Calculated properties

1. WAg3 (Pmmm): SG4 volume 16.3 Å³/atom